Calculated properties

crystal & symmetry & method & result & observed \\
\hline
NaCl-type neptunium nitride & - & r2SCAN & magnetization 1.40 T; DOS spin polarization at E$_{F}$ 57 % & saturation moment per atom 0.7 μB (NaCl type) \\
UCe$_{3}$Rb$_{3}$Se$_{8}$ & #166 & r2SCAN+rVV10 & magnetization 0.11 T & - \\
CaVOS$_{2}$ & C2/m, no. 12 & r2SCAN & magnetization 0.075 T; DOS spin polarization at E$_{F}$ 73 % & - \\
CrNi$_{3}$Pd$_{4}$ & C2/m, no. 12 & r2SCAN & magnetization 0.36 T; DOS spin polarization at E$_{F}$ -50 % & - \\
Cu$_{2}$AuF$_{8}$ & P-1, no. 2 & r2SCAN+rVV10 & magnetization 0.25 T; DOS spin polarization at E$_{F}$ -100 % & - \\
Ti$_{2}$Pd$_{4}$In$_{3}$ & C2/m, no. 12 & r2SCAN & magnetization 0.076 T; DOS spin polarization at E$_{F}$ 16 % & - \\
Li$_{4}$Mn$_{3}$Sb(PO$_{4}$)$_{4}$ & P1, no. 1 & r2SCAN+U & magnetization 0.14 T & - \\
CrFeRuGa & Imm2, no. 44 & r2SCAN & magnetization 0.11 T; DOS spin polarization at E$_{F}$ -47 % & - \\
ordered Hf$_{2.5}$Ti$_{0.5}$Fe$_{2}$ & P4/mmm, no. 123 & r2SCAN & magnetization 0.023 T; DOS spin polarization at E$_{F}$ -10 % & - \\
CoV$_{3}$O$_{8}$ & P1, no. 1 & r2SCAN+U & magnetization 0.084 T & - \\
NiCo$_{3}$Cr$_{8}$S$_{16}$ & Pmm2, no. 25 & r2SCAN & magnetization 0.31 T & - \\
CrNi5Pt2 & Pbam & r2SCAN & magnetization 0.47 T; DOS spin polarization at E$_{F}$ -52 % & - \\